Simulation summary

An interstitial C atom in baddeleyite (ZrO$_2$) (charge +1, spin 1/2, about C1 symmetry, nucleus: Zr with 7 O at 2.04 to 2.26 Å, 3.02 Å from the atom with the most spin) was studied in DD-PBE0 on HSE06 geometries (remark: this charge is never the stable one), where its ⁹¹Zr quadrupole coupling constant C$_Q$ equals -15.8 MHz and its N↑ − N↓ in the atom's Voronoi cell equals 0.017 electrons.